Simulation summary

When a Zn atom (neighbours O at 1.93, 1.94 and 1.98 Å; H at 1.71 Å; nearest metal Zn at 2.87 Å; 1.71 Å from the defect) at an O vacancy holding one H (charge 0; as H on metal; the missing O was bonded to 2 Ga and 1 Zn; nearest metals Zn at 1.6 Å, Ga at 1.9 Å, Ga at 2.7 Å, Zn at 2.8 Å and Zn at 3.6 Å) in amorphous InGaZnO4 of low density (5.24 g/cm³) is calculated with DFT (r2SCAN) (remark: a learned potential made the glass; this form is never the stable one in HSE06), the integrated s spin density within the atom's PAW sphere is 0.006 electrons, the p component of the local spin magnetization in the PAW sphere is 0.009 electrons and the atomic d spin population ρ_d within the PAW radius is 0.004 electrons.